LDA gives NbWGe (space group No. 129) a density of states within about 0.2 eV of the Fermi level of 0.708 states/eV per atom.
BEEF-vdW gives CrV2CN2 (space group No. 69) a density of states within about 0.4 eV of the Fermi level of 0.716 states/eV per atom and a largest spin moment on one atom of 1.501 μB.
r2SCAN gives RaCr2Bi2 (space group No. 139) (1.5 GPa) a lattice constant a of 4.828 Å, a lattice constant c of 12.54 Å, a density of 8.497 g/cm³, a mean distance to the nearest neighbour of 3.015 Å, a shortest distance from Ra to its first shell of neighbours of 3.807 Å and a longest distance from Ra to its first shell of neighbours of 3.957 Å.
PBEsol predicts that Mg2Mo4NiRh5 (space group No. 139) (+2% biaxial strain parallel to (001), zero out-of-plane strain) (remark: doubtful) has an energy relative to the unstrained cell of 16.27 meV/atom.
HSE06 gives BaSr2CaS4 (space group Cmmm) (-3% biaxial strain in the (001) plane, other dimensions held) a calculated band gap of 3.06 eV.
WC predicts that CuInS2 (space group No. 1) (remark: doubtful: it includes the strain energy of another functional's geometry) has an energy relative to the I-42d order of 33.37 meV/atom.
SevenNet-0+D3(BJ) (machine-learned potential) predicts that C12H10Cl2CdN2O4 (space group P-1) has a volume of 11.4 Å³/atom.
SOGGA gives Hf3Pd (space group No. 223) a volume of 19.0 Å³/atom.
r2SCAN gives InFeGaF6 (space group No. 5) (FM configuration) a net magnetic moment of 0.44 μB/atom.
PET-MAD-S 1.6 (machine-learned potential) gives ordered BaHf0.5Zr0.5Sb2 (space group No. 10) a lowest optical phonon at the zone centre (negative if imaginary) of 37.39 cm⁻¹.
r2SCAN gives HgMoO4 (space group No. 13) (remark: doubtful: two programs disagree under PBEsol) a reflectance at 589 nm of 24.13 %.
mBEEF gives CrCoGe (space group No. 194) a calculated band gap of 0.00 eV.
rev-vdW-DF2 gives HfPt2S2Se4 (space group No. 156) (biaxial ε∥ = -2.4%, (0001) plane) a volume of 21.4 Å³/atom.
PET-MAD-S 1.6+D3(BJ) (machine-learned potential) predicts that SiBr3At (space group No. 31) has a volume of 36.7 Å³/atom.
r2SCAN gives Na4LiI5 (space group R-3m) (+1% biaxial strain in the (11-20) plane) a mean electron effective mass of 0.29 m_e.
HSE06 predicts that AuSb3O6 (space group No. 10) (15 GPa) has a calculated smallest direct gap of 1.749 eV.